Calculated properties

According to r2SCAN+rVV10, a neutral Ge atom on Ga's site in clean GaN(000-1) 2x2, Ga adatom model (1.05 nm² surface cell) (remark: the polar slab has an unscreened field; the reference has a trapped carrier, so it depends on that one's depth) has a mean length of the Ge atom's bonds to the host (in an adatom's place) of 2.35 Å, an average Ge–host bond length for Ge in the second atomic layer of 1.86 Å, an average bond length between Ge and its host neighbors in the fourth atomic layer of 1.89 Å and an average Ge–host bond length for Ge in the sixth atomic layer of 1.88 Å.